First-principles data

## Ni2Ge (dinickel germanide) (P6_3/mmc, no. 194)
r²SCAN results
surface energy of the lowest termination of the easiest face: 1.20 J/m²
work function of the lowest termination of the easiest face: 4.55 eV

## Dy2TeS2 (Immm, no. 71)
a search for surface states (r2SCAN) results
remark: may differ on a face or cut of like energy; 4f levels left out
calculated reach of empty surface states into the gap: 0.00 eV
calculated reach of filled surface states into the gap: 0.00 eV
calculated part of the gap that surface states fill: 0.00 eV

## CsIn5S8 (C2/m, no. 12)
r2SCAN+rVV10 results
net magnetic moment: 0.00 μB per atom

## La12Sn5Se28 (P1)
r2SCAN+rVV10 results
volume: 27.9 Å³ per atom